Compound & Space group & Case & Theory & Remark & Result & measured \\
\hline
Mn2Co3PtNi2 & Pmm2 & - & r²SCAN+rVV10 & - & density of states within about 0.2 eV of the Fermi energy 0.588 states/eV per atom; spin polarisation near the Fermi level -46.37 %; max. atomic spin moment ms 3.660 Bohr magnetons & - \\
Ta4AlSn & I422, No. 97 & - & r2SCAN & - & cell volume per atom 18.2 A^3/atom & - \\
CoSn & P2_1/c, No. 14 & keeping the IrSn lattice & r2SCAN & doubtful: the average over energy may be far from the value at the Fermi level itself, and can even change the other way & density of states within about 0.4 eV of the Fermi energy 0.787 states/eV per atom & - \\
VGaF3 & Pm-3m, No. 221 & under biaxial strain of +2% in the (001) plane & HSE06 & - & cell volume per atom 14.7 A^3/atom & - \\
CuMgAlSe3 & Cm, No. 8 & - & SevenNet-l3i5 (machine-learned potential) & - & bulk modulus B 56 GPa & - \\
C16H2Br2F10N4 & P-1, No. 2 & pressurized to 4 GPa & HISS & - & calculated Eg 2.79 eV & - \\
TaWB & P4/mbm, No. 127 & - & LDA & - & density of states within about 0.4 eV of the Fermi energy 0.412 states/eV per atom & - \\
IrRhNi2Al4 & R-3m & - & LDA & - & density of states within about 0.2 eV of the Fermi energy 0.547 states/eV per atom & - \\
Pb4Zr3TiO12 & P4/mmm & at 2 GPa & HSE06 & - & calculated minimum direct band gap 2.971 eV & - \\
C4H9NO4Se & Pc, No. 7 & - & EV93 & - & calculated minimum direct band gap 4.155 eV & - \\
LiIn2Se3I & Cm, No. 8 & - & PET-OMAD-S (machine-learned potential) & - & modulus of rigidity (Hill average) 10.78 GPa; Hill-averaged Young's modulus 27.66 GPa; ν (Hill average) 0.282; longitudinal wave speed cL in a polycrystal 2.707 km/s; S-wave velocity of the polycrystalline material 1.490 km/s; θD from the mean sound velocity 160.3 K & - \\
C24H16N2 & P2_1/c, No. 14 & - & rVV10 & doubtful: the cell isn't fully relaxed & mh* (harmonic average over directions) 3.563 m0 & - \\
BaCoC2O6 & R-3m, No. 166 & ferromagnetic configuration & optB86b-vdW & - & density of states within about 0.4 eV of the Fermi energy 0.325 states/eV per atom; spin polarisation near the Fermi level -99.81 %; max. atomic spin moment ms 2.585 Bohr magnetons & - \\
LaBi2 & P4/nmm, No. 129 & - & PBEsol & - & cell volume per atom 31.8 A^3/atom & - \\
Cd3Be3SSe5 & Cm, No. 8 & - & MACE-MPA-0 (machine-learned potential) & - & modulus of rigidity (Hill average) 24.11 GPa; Hill-averaged Young's modulus 63.61 GPa; ν (Hill average) 0.319; longitudinal wave speed cL in a polycrystal 4.327 km/s; S-wave velocity of the polycrystalline material 2.231 km/s; θD from the mean sound velocity 263.0 K & - \\
Ti4Mo & R-3m, No. 166 & - & r2SCAN & - & c33 239.7 GPa; c44 39.01 GPa; ν (Hill average) 0.348; longitudinal wave speed cL in a polycrystal 5.874 km/s; S-wave velocity of the polycrystalline material 2.839 km/s; θD from the mean sound velocity 371.9 K & Ti0.8Mo0.2 (alloy, bcc (β), Im-3m): Debye temperature 305 K (calorimetric, low-temperature specific heat) \\
Sr2FeCuP2 & P-6m2, No. 187 & - & LAK & not the ground state; doubtful: it includes the strain energy of another functional's geometry & ΔEf -0.71 eV atom⁻¹ & - \\
Hf8Co4As3P & Cm & - & HSE06 & - & density of states within about 0.4 eV of the Fermi energy 0.467 states/eV per atom & - \\
Cu3Al3SiSe8 & P-4, No. 81 & - & PET-MAD-S 1.6 (machine-learned potential) & - & cell volume per atom 22.4 A^3/atom & - \\
Sr3Al2Cd4 & C2/m, No. 12 & keeping the Sr3Al2Sn4 lattice & PET-OMat-S (machine-learned potential) & - & bulk modulus B 28 GPa & - \\
Ag4CuIn3 & P3m1, No. 156 & +1.6% (11-20) biaxial strain, out-of-plane dimension fixed & r2SCAN & - & density of states within about 0.2 eV of the Fermi energy 0.280 states/eV per atom; energy relative to the unstrained structure 4.949 meV/atom; mean in-plane normal stress in the tension-positive convention 2.645 GPa & - \\
SrCaNI & P-3m1 & P3m1 order with 50% unlike pairs & PBEsol & - & cell volume per atom 24.1 A^3/atom & - \\
Ti5Ta4Ir & P4/mmm, No. 123 & - & MACE-MPA-0 (machine-learned potential) & - & c44 46.71 GPa; ν (Hill average) 0.410 & - \\
CsNa2Bi & Pmmn, No. 59 & - & PET-MAD-S 1.6 (machine-learned potential) & - & ΔEf -0.51 eV atom⁻¹ & - \\
RuCo3GeSi3 & R3, No. 146 & - & LDA & doubtful: the smearing may have much effect on the result & density of states within about 0.2 eV of the Fermi energy 0.787 states/eV per atom; max. atomic spin moment ms 0.000 Bohr magnetons & - \\
Be2Ge2P3Bi & C2 & - & HSE12s & - & calculated Eg 0.77 eV & - \\
FeAg8 & I4/mmm, No. 139 & - & OFR2 & - & density of states within about 0.2 eV of the Fermi energy 0.501 states/eV per atom; spin polarisation near the Fermi level -50.63 %; max. atomic spin moment ms 2.964 Bohr magnetons & - \\
Pb3HgSe4 & P1, No. 1 & - & PET-OMAD-S (machine-learned potential) & - & lowest optical phonon frequency at Γ (imaginary shown as negative) 11.85 cm^-1 & - \\
Cd4SiGe3N8 & P-4 & - & HSE06 & - & calculated minimum direct band gap 2.514 eV & - \\
TiPt2Al5 & P2/m, No. 10 & - & MACE-MPA-0 (machine-learned potential) & - & cell volume per atom 15.1 A^3/atom & - \\
chalcopyrite zinc silicon diarsenide & - & ε_[001] = +1.2%, uniaxial & N12 & - & mh* (harmonic average over directions) 0.171 m0 & - \\
TlAgMnSnCl6 & R3, No. 146 & - & r2SCAN & - & strong optical absorption onset E_onset at 10 μm⁻¹ 3.474 eV; R(589 nm) 14.08 %; optical constant n at 589 nm 2.201; k at 589 nm 0.000; optical constant n at 193 nm 2.035; k at 193 nm 1.248 & - \\